{"formula": "cubic GaP", "case": "(O_{P}–Si_{Ga}) defect complex, charge +1, spin 1/2, about Cs symmetry, nucleus: P with 4 Ga at 2.33 to 2.38 Å, 2.33 Å from the atom with the most spin, mean of 2 alike", "xc": "r2SCAN on HSE06 geometries", "remark": "this charge is never the stable one; the isotropic part lacks core polarization", "³¹P Fermi contact hyperfine constant [MHz]": 37.8, "b(³¹P) (A∥ = a + 2b) [MHz]": 9.67}